Calculated properties

monoclinic (P21/c) HfO2 with Pb on 3.12% of the cation sites and compensating vacancies on 1.56% of the O sites, stress-free, one quasi-random Hf31PbO63 cell by HSE06 hybrid DFT (remark: not checked against measurements) → shortest edge of the pseudocubic cell 5.125 Å, middle edge of the pseudocubic cell 5.196 Å, longest edge of the pseudocubic cell 5.305 Å
tetragonal P42/nmc ZrO$_{2}$ with La and Ta substituting 6.25% and 6.25% of the cations, respectively, Zr$_{28}$La$_{2}$Ta$_{2}$O$_{64}$ SQS supercell, one configuration, matched to the polar phase's (001) plane at 0% biaxial strain, own lowest-energy orientation by r²SCAN+rVV10 (remark: not checked against measurements) → shortest edge of the pseudocubic cell 5.097 Å, middle edge of the pseudocubic cell 5.114 Å, longest edge of the pseudocubic cell 5.290 Å
P21/c monoclinic phase of HfO$_{2}$ with La dopants on 3.12% of cation sites and Nb co-dopants on 3.12%, zero stress, one Hf$_{30}$LaNbO$_{64}$ special quasirandom structure (SQS) by HSE06 hybrid DFT (remark: not checked against measurements) → shortest edge of the pseudocubic cell 5.144 Å, middle edge of the pseudocubic cell 5.187 Å, longest edge of the pseudocubic cell 5.318 Å
Mg-doped polar orthorhombic HfO$_{2}$ (Pca2₁) with Mg on 3.12% of cation sites and charge-compensating vacancies on 1.56% of O sites, Hf$_{31}$MgO$_{63}$ SQS supercell, one configuration, matched to the polar phase's (111) plane at -3% biaxial strain, own lowest-energy orientation by GGA-PBEsol (remark: not checked against measurements) → shortest edge of the pseudocubic cell 4.973 Å, middle edge of the pseudocubic cell 5.007 Å, longest edge of the pseudocubic cell 5.154 Å
monoclinic (P21/c) ZrO2 with Y on 12.5% of the cation sites, Ce on 6.25% of the cation sites and compensating vacancies on 3.12% of the O sites, stress-free, one quasi-random Zr26Y4Ce2O62 cell by HSE06 hybrid DFT (remark: not checked against measurements) → shortest edge of the pseudocubic cell 5.223 Å, middle edge of the pseudocubic cell 5.225 Å, longest edge of the pseudocubic cell 5.382 Å
O-deficient, Sc-doped monoclinic HfO$_{2}$ (P21/c), 6.25% of cation sites holding Sc and 1.56% of O sites empty for charge neutrality, zero stress, one Hf$_{30}$Sc$_{2}$O$_{63}$ special quasirandom structure (SQS) by HSE06 hybrid DFT (remark: not checked against measurements) → shortest edge of the pseudocubic cell 5.132 Å, middle edge of the pseudocubic cell 5.169 Å, longest edge of the pseudocubic cell 5.298 Å
antipolar orthorhombic (Pbca) HfO$_{2}$ doped with 6.25 cat.% Ti, Hf$_{30}$Ti$_{2}$O$_{64}$ SQS supercell, one configuration, matched to the polar phase's (001) plane at -3% biaxial strain, own lowest-energy orientation by r2SCAN meta-GGA (remark: not checked against measurements) → shortest edge of the pseudocubic cell 4.861 Å, middle edge of the pseudocubic cell 5.085 Å, longest edge of the pseudocubic cell 5.252 Å
oxygen-deficient tetragonal Hf$_{0.5}$Zr$_{0.5}$O$_{2}$ (P42/nmc), 1.56% of O sites vacant with no charge compensation, Hf$_{16}$Zr$_{16}$O$_{63}$ SQS supercell, one configuration, matched to the polar phase's (111) plane at +2% biaxial strain, own lowest-energy orientation by GGA-PBEsol (remark: not checked against measurements; the tetragonal cell is distorted, and is tetragonal only on average) → shortest edge of the pseudocubic cell 5.086 Å, middle edge of the pseudocubic cell 5.091 Å, longest edge of the pseudocubic cell 5.220 Å
cerium-doped HfO$_{2}$, monoclinic P21/c polymorph, 6.25% cation-site doping, Hf$_{30}$Ce$_{2}$O$_{64}$ SQS supercell, one configuration, matched to the polar phase's (001) plane at -3% biaxial strain, own lowest-energy orientation by GGA-PBEsol (remark: not checked against measurements) → shortest edge of the pseudocubic cell 4.894 Å, middle edge of the pseudocubic cell 5.090 Å, longest edge of the pseudocubic cell 5.427 Å
O-deficient, Ba-doped monoclinic HfO$_{2}$ (P21/c), 6.25% of cation sites holding Ba and 3.12% of O sites empty for charge neutrality, Hf$_{30}$Ba$_{2}$O$_{62}$ SQS supercell, one configuration, matched to the polar phase's (001) plane at 0% biaxial strain, own lowest-energy orientation by r2SCAN meta-GGA (remark: not checked against measurements) → shortest edge of the pseudocubic cell 5.030 Å, middle edge of the pseudocubic cell 5.295 Å, longest edge of the pseudocubic cell 5.360 Å
P21/c phase of HfO$_{2}$, film constrained in plane to the (001) net of the polar phase, biaxially strained by -1%, in its own energetically favored orientation by DFT-LDA (remark: not checked against measurements) → shortest edge of the pseudocubic cell 4.928 Å, middle edge of the pseudocubic cell 5.131 Å, longest edge of the pseudocubic cell 5.248 Å
tetragonal P42/nmc phase of Hf$_{0.5}$Zr$_{0.5}$O$_{2}$ with V substituting on 12.5% of the cation sublattice, charge-balanced by vacancies on 3.12% of the cation sites, zero stress, one Zr$_{14}$Hf$_{13}$V$_{4}$O$_{64}$ special quasirandom structure (SQS) by GGA-PBEsol (remark: not checked against measurements; the tetragonal cell is distorted, and is tetragonal only on average) → shortest edge of the pseudocubic cell 5.042 Å, middle edge of the pseudocubic cell 5.048 Å, longest edge of the pseudocubic cell 5.238 Å